DFT results

Compound; System; Theory; Remark; Initial-state ΔBE(O 1s) vs. the O mean in the defect-free film [eV]; Initial-state O 1s core-level binding energy shift relative to the same atom in the defect-free structure [eV]
low-density a-InGaZnO4 (ρ = 5.53 g/cm³); "O atom (bonded to 1 In, 1 Ga and 1 Zn; to 2 In, 1 Ga and 1 Zn without the defect; 3.95 Å from the defect) at interstitial H (charge +1; as a hydroxyl; nearest metals In at 2.6 Å, In at 2.6 Å, Ga at 2.8 Å, Zn at 3.1 Å and In at 3.1 Å)"; r2SCAN; "not checked against measurements; a learned potential made the glass; includes a lasting rearrangement of the glass; without the cell's charged background, about 0.2 eV higher per unit of positive charge; with the core hole its sign may differ"; -0.19; -0.15